## Si2N2O (disilicon dinitride oxide), N PKA, sinoite structure, axes c < b < a, bonded to 3 Si, 200-atom cell at 0 K, kicked about 3° off [-100], 76° from pointing at a bonded neighbour, on a line that passes 0.2 Å from the N atom 3.9 Å ahead, one trajectory after a recoil of 18.8 eV
PBEsol on r²SCAN geometries results
remark: not checked against measurements
excess energy of the relaxed damaged cell over the undamaged cell: 7.66 eV

## WSe2, recoiling W atom, 2H polytype, bonded to 6 Se, 150-atom cell at 0 K, at r2SCAN+rVV10's lattice, kicked about 3° off the line of one of its bonds, towards that neighbour, 3° from pointing at a bonded neighbour, 131° from the c axis, on a line that passes 0.1 Å from the Se atom 2.5 Å ahead, one trajectory after a recoil of 17.2 eV
HSE06 on r²SCAN geometries results
remark: not checked against measurements
excess energy of the relaxed damaged cell over the undamaged cell: 6.80 eV

## GaN (gallium(III) nitride) (space group #186), Ga PKA, wurtzite structure, bonded to 4 N, 192-atom cell at 0 K, kicked along [0.91 -0.22 -0.69 -1], 48° from pointing at a bonded neighbour, on a line that passes 0.9 Å from the N atom 4.5 Å ahead, one trajectory after a recoil of 29.7 eV
HSE06 on r²SCAN geometries results
remark: not checked against measurements
excess energy of the relaxed damaged cell over the undamaged cell: 11.37 eV

## HfO2 (hafnia), O PKA, monoclinic baddeleyite structure, axes a < b < c, β = 99°, bonded to 4 Hf, 192-atom cell at 0 K, kicked about 3° off [100], 61° from pointing at a bonded neighbour, on a line that passes 1.1 Å from the O atom 2.8 Å ahead, one trajectory after a recoil of 42.8 eV
r²SCAN results
remark: not checked against measurements
excess energy of the relaxed damaged cell over the undamaged cell: 5.59 eV

## AlF3 (aluminium fluoride), F PKA, α-AlF3 structure, bonded to 2 Al, 176-atom cell at 0 K, kicked along [0.7 0.3 -1 0.95], 28° from pointing at a bonded neighbour, on a line that passes 0.8 Å from the F atom 5.0 Å ahead, one trajectory after a recoil of 42.8 eV
RPBE on r²SCAN geometries results
remark: not checked against measurements
excess energy of the relaxed damaged cell over the undamaged cell: 5.68 eV

## BN (boron nitride), B PKA, hexagonal BN structure, bonded to 3 N, 192-atom cell at 0 K, at r2SCAN+rVV10's lattice, kicked about 3° off [0001], 88° from pointing at a bonded neighbour, on a line that passes 0.2 Å from the N atom 3.2 Å ahead, one trajectory after a recoil of 39.1 eV
HSE06 on r²SCAN geometries results
remark: not checked against measurements
excess energy of the relaxed damaged cell over the undamaged cell: 9.41 eV

## MoS2 (molybdenum disulphide), Mo PKA, 2H polytype, bonded to 6 S, 150-atom cell at 0 K, at r2SCAN+rVV10's lattice, kicked along [0.69 0.31 -1 -0.51], 31° from pointing at a bonded neighbour, on a line that passes 1.2 Å from the S atom 2.1 Å ahead
r²SCAN molecular dynamics results
remark: not checked against measurements
stored defect energy after relaxation (22.6 eV PKA): 8.80 eV
stored defect energy after relaxation (24.8 eV PKA): 8.78 eV

## As2GaIn, As PKA, CuAu-ordered zinc blende structure, bonded to 2 Ga and 2 In, 144-atom cell at 0 K, kicked along [1 -0.15 -0.7], 42° from pointing at a bonded neighbour, on a line that passes 1.1 Å from the As atom 4.2 Å ahead
r²SCAN molecular dynamics results
remark: not checked against measurements
stored defect energy after relaxation (15.7 eV PKA): 5.70 eV
stored defect energy after relaxation (17.2 eV PKA): 5.38 eV

## InGaZnO4 (IGZO), O PKA, layered, Ga/Zn-ordered structure, axes b < a < c, bonded to 1 Ga and 3 In, 182-atom cell at 0 K, kicked along [-0.05 1 0.05], 39° from pointing at a bonded neighbour, on a line that passes 0.5 Å from the O atom 3.3 Å ahead
r²SCAN molecular dynamics results
remark: not checked against measurements; may depend on the k-points and the cell's size
stored defect energy after relaxation (15.7 eV PKA): 6.08 eV
stored defect energy after relaxation (17.2 eV PKA): 6.08 eV

## AlAs (space group F-43m), recoiling Al atom, bonded to 4 As, 144-atom cell at 0 K, kicked about 3° off [-1-1-1], 68° from pointing at a bonded neighbour, on a line that passes 2.1 Å from the As atom 4.2 Å ahead, one trajectory after a recoil of 9.09 eV
r²SCAN results
remark: not checked against measurements
excess energy of the relaxed damaged cell over the undamaged cell: 5.43 eV

## Sb2Te3, recoiling Te atom, tetradymite structure, bonded to 6 Sb, 140-atom cell at 0 K, at r2SCAN+rVV10's lattice, kicked about 3° off [11-20], 45° from pointing at a bonded neighbour, on a line that passes 0.2 Å from the Te atom 4.3 Å ahead, one trajectory after a recoil of 22.6 eV
r²SCAN results
remark: not checked against measurements; may depend on the cell's size, as an interstitial ended nearer an image of its vacancy
excess energy of the relaxed damaged cell over the undamaged cell: 3.93 eV